{"formula": "amorphous SiO2 with 4.1 OH/nm²", "case": "band of the C-C stretch of CH bonded to two C and Hf (2 modes per cell) at the reacting site after the step O-H* + (O)2Hf(C5H5)(NMe2)* → (O)3Hf(C5H5)* + HNMe2 (earlier: HfCp(NMe2)3 binds at O-H and loses NMe2 as HNMe2, then the grafted group loses NMe2 as HNMe2 to another O-H), simulation cell of 1.5 nm²", "xc": "rev-vdW-DF2", "remark": "one small patch, and a learned potential made the glass; the product may have lower forms", "average bond length for the stretching mode [Å]": 1.422}